Computed values

At the rev-vdW-DF2 level, HfZr2As4 [I-42d] (remark: doubtful: it includes the strain energy of another functional's geometry) shows a formation energy per atom of -0.92 eV/atom.

At the PET-OMAD-S+D3(BJ) (machine-learned potential) level, GaAl2P3 [P3m1] (ε_[0001] = +1%, uniaxial) shows an atomic volume of 19.9 A^3/atom.